Simulation summary

crystal & space group & system & method & density of states within about 0.2 eV of the Fermi level [states/eV per atom] & energy relative to the unstrained cell [meV/atom] & mean in-plane stress, positive in tension [GPa] \\
\hline
Zr3PbC & Cmcm & -0.8% biaxial strain in the (010) plane & DFT-r2SCAN & 0.446 & 1.411 & -1.366 \\